Q: What does r2SCAN+rVV10 with HSE06 band edges give for a CaF2-type NiSi2(110) contact on bixbyite Dy2O3(110) (remark: this method failed a lab check: a barrier's change between two metals on one substrate; 4f levels left out)?
A: The n-type Schottky barrier is 1.85 eV and the p-type Schottky barrier is 3.65 eV.

Task: estimate the r2SCAN+rVV10 with HSE06 band edges result for a TiSi2(111) [Fddd] contact on mullite-type Bi2Al4O9(010) (remark: this method failed a lab check: a barrier's change between two metals on one substrate).
Answer: n-type Schottky barrier 1.52 eV and p-type Schottky barrier 2.34 eV

Q: What does r2SCAN+rVV10 with HSE06 band edges give for Ru(0001) on MgO(110)?
A: The n-type Schottky barrier is 3.13 eV.

Task: estimate the r2SCAN+rVV10 with HSE06 band edges result for a tetragonal MoO2(001) contact on cubic Sc2O3(100) (remark: this method failed a lab check: a barrier's change between two metals on one substrate).
Answer: n-type Schottky barrier 1.75 eV and p-type Schottky barrier 3.94 eV

Q: What does r2SCAN+rVV10 with HSE06 band edges give for a MgCu2-type ScNi2(100) contact on trigonal GeO2(10-11) (remark: this method failed a lab check: a barrier's change between two metals on one substrate)?
A: The n-type Schottky barrier is 0.463 eV and the p-type Schottky barrier is 4.97 eV.

Q: What does r2SCAN+rVV10 with HSE06 band edges give for a CdI2-type PdTe2(0001) contact on cubic Cs2TeCl6(111) (remark: this method failed a lab check: a barrier's change between two metals on one substrate)?
A: The n-type Schottky barrier is 1.37 eV and the p-type Schottky barrier is 1.82 eV.

Q: What does r2SCAN+rVV10 with HSE06 band edges give for Fm-3m Ag(100) on P21/c SrBiO3(010) (remark: this method failed a lab check: a barrier's change between two metals on one substrate)?
A: The n-type Schottky barrier is 0.469 eV and the p-type Schottky barrier is 0.621 eV.

Task: estimate the r2SCAN+rVV10 with HSE06 band edges result for Pt(001) on Al2O3(100) (β-gallia structure).
Answer: n-type Schottky barrier 3.63 eV

Task: estimate the r2SCAN+rVV10 with HSE06 band edges result for a hexagonal Cr2AlC(0001) contact on rhombohedral InF3(01-12), lattice match 2 (remark: this method failed a lab check: a barrier's change between two metals on one substrate).
Answer: n-type Schottky barrier -0.208 eV and p-type Schottky barrier 6.65 eV

Q: What does r2SCAN with HSE06 band edges give for NiSi2 on top of ZnSe(001) (remark: this method failed a lab check: a barrier's change between two contacts on one III–V crystal; this method failed a lab check: a barrier's change between two nitrides or other such compounds on Si or Ge)?
A: The n-type Schottky barrier is 0.861 eV and the p-type Schottky barrier is 1.43 eV.

Task: estimate the r2SCAN with HSE06 band edges result for CaSi on top of InAlP2(110) (remark: this method failed a lab check: a barrier's change between two contacts on one III–V crystal; this method failed a lab check: a barrier's change between two nitrides or other such compounds on Si or Ge).
Answer: n-type Schottky barrier 1.00 eV and p-type Schottky barrier 1.23 eV

Task: estimate the r2SCAN+rVV10 with HSE06 band edges result for single-layer HfS2 contacted by TaC(100) (remark: this method failed a lab check: a barrier's change between two contacts, against spectra).
Answer: n-type Schottky barrier 0.262 eV and p-type Schottky barrier 1.79 eV